When an O vacancy in the interfacial region of orthorhombic HfO2(100) on amorphous SiO2 (5.7 Å on the HfO2 (orthorhombic) side of interface 2, site bonded to 3 hafnium atoms) is calculated with HSE06 (remark: one site in one model; a metastable level; this method missed its lab check), the thermodynamic transition level (0/-1) with respect to the valence band maximum of orthorhombic HfO2 is 5.35 eV, the E_C − ε(0/-1) for orthorhombic HfO2 is 0.68 eV, the (0/-1) charge transition level above the a-SiO2 VBM is 5.75 eV, the conduction band minimum of amorphous SiO2 minus the (0/-1) charge transition level is 1.73 eV, the thermodynamic transition level (-1/-2) with respect to the valence band maximum of orthorhombic HfO2 is 5.29 eV and the E_C − ε(-1/-2) for orthorhombic HfO2 is 0.74 eV.
When an O vacancy in the interfacial region of orthorhombic HfO2(100) on amorphous Al2O3 (depth 0.1 Å into o-HfO2 measured from interface 2, 1 Al + 2 Hf coordination) is calculated with r2SCAN (remark: one site in one model; includes a wider rearrangement of the stack; the same calculation in HSE06 missed its lab check), the thermodynamic transition level (0/-2) with respect to the valence band maximum of orthorhombic HfO2 is 4.62 eV.